DFT results

Calculations on a neutral vacant Zr site (VZr) (site 2 of 3) in NbZr$_6$C$_7$ [R-3m] (calculated in a cell of 42 atoms) with HSE12 (remark: doubtful: the cell's symmetry or starting geometry may have kept it from a lower structure) yield an electronic density of states near the Fermi level (within about 0.4 eV) of 0.146 states/eV per atom.